crystal	symmetry	case	method	closest O-Ir contact [Å]	displacement of O from the ideal lattice site [Å]
Ir	Fm-3m	complex of substitutional Cu_Ir with off-centre O_Ir, cell with 108 lattice sites, actual separation 4.85 Å, nominal site separation 4.72 Å, no bridging host atom, O 3-fold coordinated to Ir	r²SCAN	2.00	1.13